## BC3Sc3, thin film exposing the (110) face, about 12 Å thick (on the ordered crystal's own axes)
DFT-PBEsol results
length of lattice vector a: 4.667 Å
lattice parameter b: 7.688 Å
mean nearest-neighbor separation: 1.879 Å
height difference Δz between the highest and lowest atoms: 9.492 Å

## CuPZr2 in Amm2, Mn_Cu defect, 1 in 7
DFT-r2SCAN results
length of lattice vector a: 3.689 Å
lattice parameter b: 3.708 Å
lattice parameter c: 9.987 Å
⟨dNN⟩ (dopant site, 2-fold coordination): 2.395 Å
change in average atomic volume: -0.084 %

## FeHf2PtSb2 in I-42d
DFT-HSE06 results
length of lattice vector a: 6.201 Å
lattice parameter c: 12.27 Å
volumetric mass density: 11.99 g/cc
mean nearest-neighbor separation: 2.637 Å
average nearest-neighbor distance around Pt (CN = 8): 2.731 Å

## CCoLa in P42/mmc
DFT-r2SCAN results
length of lattice vector a: 3.646 Å
lattice parameter c: 7.746 Å

## Au2PdZn3Zr3 in P-62m
DFT-PBEsol results
length of lattice vector a: 7.434 Å
lattice parameter c: 3.249 Å

## tetragonal barium titanium oxide in P4mm, Y_Ba defect, 1 in 8
DFT-r2SCAN results
length of lattice vector a: 3.978 Å
lattice parameter c: 4.014 Å
⟨dNN⟩ (dopant site, 12-fold coordination): 2.771 Å
change in average atomic volume: -2.127 %

## Co2RhSc4Zn in R-3m, Ir_Co defect, 25% Ir
DFT-r2SCAN results
length of lattice vector a: 4.547 Å
lattice parameter c: 22.41 Å
⟨dNN⟩ (dopant site, 14-fold coordination): 2.987 Å
change in average atomic volume: 0.480 %

## InLa7 in Fm-3m, Pb_In defect, 1 in 4
DFT-r2SCAN results
length of lattice vector a: 10.31 Å
change in average atomic volume: 0.260 %